Calculated properties

Formula  System  Theory  Remark  Result
Co at a Ni site of the [-111] Σ7 (321) symmetric tilt grain boundary in NiAl with the CsCl structure  substituted for the most compressed Ni atom, one solute atom per 0.92 nm² of grain boundary  r2SCAN  not checked against measurements  energy change on moving the solute from a substitutional site in bulk NiAl to the segregation site 0.15 eV
S substituting for Ni at the coincidence interface of NiAl(110) with N-terminated wurtzite AlN(000-1)  one solute atom per 0.93 nm², matched at 8:11 surface cells, rotated by 12.4°, AlN strained by 3.7% and -2.7%  r2SCAN  not checked against measurements; an idealized interface, with no sites tried inside the AlN; the solute relaxes over 1 Å off that site  E_seg at the most stable segregation site, relative to a substitutional site in bulk NiAl (negative if bound) -3.44 eV